First-principles data

Compound, Symmetry, Case, Functional, Remark, Energy relative to the Cm order with 33% unlike pairs [meV/atom]
SiSbTe3, Cm, "Cm-type order, 63% pairs of dissimilar atoms", OFR2, doubtful: it includes the strain energy of another functional's geometry, -7.528